## CsHg₂F₇ (space group #65)
r²SCAN+rVV10 results
cell volume per atom: 17.9 Å^3/atom

## orthorhombic Ca₃AsN (001) surface, terminated by 2 Ca, with Ca beneath
r2SCAN results
specific surface energy: 0.90 J/m2

## bixbyite diindium trioxide (space group #206), gallium–silicon defect pair (GaIn–SiIn)
HSE06 results
binding energy E_b (positive means attraction) for (Ga_In-Si_In)•• from Ga_In• + Si_In•: 0.57 eV
binding energy E_b (positive means attraction) for (Ga_In-Si_In)• from Ga_In× + Si_In•: 0.16 eV

## niobium(IV) oxide (space group #14), vacancy on the oxygen sublattice (VO), Wyckoff 4e, x = 0.12, y = 0.73, z = 0.4
HSE06 results
remark: further charges may be stable
E(+1/0) - E_VBM: 0.62 eV
donor ionization energy (+1/0): 0.56 eV

## LaAg₃P₂S₈ (space group #15), arsenic substituting for sulfur (AsS), 8f site, fractional coordinates 0.13, 0.05, 0.02
r²SCAN with HSE06 band edges results
no. of unpaired electrons for defect charge +1: 0.00
no. of unpaired electrons for defect charge 0: 1
no. of unpaired electrons for defect charge -1: 0.00

## SrLuCuS₃ (space group #63), manganese substituting for copper (MnCu)
r²SCAN with HSE06 band edges results
remark: further charges may be stable
E(+1/0) - E_VBM: 2.15 eV
donor ionization energy (+1/0): 0.12 eV

## MoTe₀.₇₃₃Se₁.₂₆₇ (space group #194), statistically disordered mixed crystal
HSE06 results
band gap from the valence band maximum to the conduction band edge at K: 1.63 eV

## gadolinium molybdate (space group #15), neutral vacancy on the gadolinium sublattice (VGd), Gd-rich chemical potentials
r2SCAN results
E_form: 14.65 eV

## α-gallium mononitride, titanium substituting for gallium (TiGa), at the defect's most favorable μ limit
r²SCAN with HSE06 band edges results
remark: further charges may be stable
formation energy (E_F = E_g/2): 0.47 eV

## Rb₃AuGe₄ (space group #59), phosphorus substituting for germanium (PGe), Wyckoff position 4f (0.55, 0.25, 0.56), growth conditions most favorable for the defect
r²SCAN with HSE06 band edges results
remark: further charges may be stable
formation energy (E_F = E_g/2): 0.43 eV

## ZrCu₂Zn (space group #225), dilute solid solution of platinum
r2SCAN results
remark: it replaces Cu
enthalpy of solution at saturation: 0.59 eV
volume change ΔV: 5.0 Å³ per solute atom

## Nb3Ga2 (space group P4/mbm), (100) surface, ending in Nb over Ga
r2SCAN results
electron work function: 3.58 eV

## iridium triarsenide (310) surface (space group #204), As-terminated, with 2 Ir beneath, from the bulk band edges
HSE06 results
CBM depth below vacuum: 3.76 eV

## BeSnAsP (space group #24), vacancy on the phosphorus sublattice (VP)
DD-RSH-CAM results
E(+1/0) - E_VBM: 0.58 eV
donor ionization energy (+1/0): 0.82 eV
acceptor ionization energy (0/−1): 0.90 eV
E_CBM - E(0/−1): 0.51 eV

## BaSnS₃ (011) surface (space group #62), S-terminated, with Sn beneath, from the bulk band edges
HSE06 results
CBM depth below vacuum: 4.44 eV

## Al₂Te₅ (space group #12), hydrogen interstitial (Hᵢ), at the defect's most favorable μ limit
r²SCAN+rVV10 with HSE06 band edges results
formation energy E_f of the defect with charge +1 for a Fermi level at the top of the valence band: 0.95 eV
formation energy E_f of the defect with charge -1 for a Fermi level at the top of the valence band: 1.91 eV

## rock-salt BaTe (space group Fm-3m), Y on Ba's site, in the growth that favours it most
r²SCAN+rVV10 with HSE06 band edges results
formation energy (E_F = E_g/2): -0.58 eV

## Ca₅Ga₂As₆ (space group #55), vacancy on the arsenic sublattice (VAs), Wyckoff position 4h (0.02, 0.41, 0.5), at the chemical potential limit most favourable to the defect
r²SCAN with HSE06 band edges results
formation energy (E_F = E_g/2): 0.90 eV

## Ag₃NbSe₂S₂ (010) surface (space group #35), terminated by a half-occupied layer of Ag, with S beneath, from the bulk band edges
r²SCAN+rVV10 results
ionization potential (IP): 4.89 eV

## β-strontium monoaluminate (space group #173), chromium substituting for aluminum (CrAl), Wyckoff site 6c, atomic coordinates 0.02, 0.34, 0.31
r²SCAN with HSE06 band edges results
PL band width W(300 K) for hole capture by the 0 state: 0.85 eV

## tristrontium tungstate (space group #148), neodymium substituting for strontium (NdSr)
HSE06 results
remark: further charges may be stable; 4f levels left out
E(+1/0) - E_VBM: 4.07 eV
donor ionization energy (+1/0): 0.67 eV

## MgCd4O5 (space group I-4), neutral Cd vacancy, Cd-rich
r2SCAN results
E_form: 5.83 eV

## In₂AsP (001) surface (space group #115), terminated by a half-occupied layer of In, with P beneath, from the bulk band edges
HSE06 results
ionization potential (IP): 5.03 eV

## Y₃GaS₆ (space group #36), hydrogen interstitial (Hᵢ)
r²SCAN with HSE06 band edges results
E(+1/−1) - E_VBM: 1.79 eV
E_CBM - E(+1/−1): 1.31 eV

## MgCd3Se4 (space group P-43m), In on Cd's site, in the growth that favours it most
r²SCAN+rVV10 with HSE06 band edges results
formation energy E_f of the defect with charge +1 for a Fermi level at the top of the valence band: -1.40 eV
formation energy E_f of the defect with charge 0 for a Fermi level at the top of the valence band: 0.61 eV

## monoclinic hafnium(IV) oxide (space group #14), nitrogen–nitrogen defect pair (NO–NO)
HSE06 results
binding energy E_b (positive means attraction) for (N_O-N_O)•••• from N_O•• + N_O••: 3.24 eV
binding energy E_b (positive means attraction) for (N_O-N_O)••• from N_O• + N_O••: 3.72 eV
binding energy E_b (positive means attraction) for (N_O-N_O)•• from N_O× + N_O••: 3.38 eV
binding energy E_b (positive means attraction) for (N_O-N_O)• from N_O′ + N_O••: 2.45 eV
binding energy E_b (positive means attraction) for (N_O-N_O)′′ from N_O′ + N_O′: -0.24 eV

## CaPt₂ (space group #194), dilute solid solution of chromium
r2SCAN results
remark: it replaces Pt; with a chemical potential of -0.75 eV for the replaced atom
dissolution energy from the elemental solute: -0.05 eV

## rutile TiO2 (space group P42/mnm), Na on Ti's site
DD-RSH-CAM results
remark: further charges may be stable
E(+1/−3) - E_VBM: 1.11 eV
E_CBM - E(+1/−3): 2.97 eV

## Hf₃ZrO₈ (space group #1), vacancy on the hafnium sublattice (VHf), Wyckoff position 1a (0, 0.5, 0.44)
HSE06 results
E(+1/0) - E_VBM: 1.33 eV
donor ionization energy (+1/0): 4.45 eV
acceptor ionization energy (0/−1): 1.50 eV
E_CBM - E(0/−1): 4.28 eV
E(−1/−2) - E_VBM: 1.73 eV
E_CBM - E(−1/−2): 4.05 eV

## zirconium(IV) molybdate (0001) surface (space group #164), O-terminated, with Mo beneath, from the bulk band edges
HSE06 results
CBM depth below vacuum: 5.31 eV

## ZnGeF₄ (space group #2)
HSE06 results
calculated band gap of the monolayer: 6.32 eV

## GeMoO₄ (space group #109)
r2SCAN results
Mo atomic magnetic moment μ(Mo): 1.09 μB